First-principles data

[ωB97X-D3(BJ)] gaseous NbF5(NMe3), name: pentafluoro(trimethylamine)niobium: energy of zero-point vibrations = 3.723 eV